formula  case  method  net unpaired spin on all oxygen atoms combined [electrons]  net unpaired spin on all silicon atoms combined [electrons]  net unpaired spin on all zirconium atoms combined [electrons]
low quartz (silica)  Zr on the Si site next to an O interstitial, net charge +2, spin quantum number 1, approx. C1 local symmetry  DFT-HSE06  1.98  0.02  0.00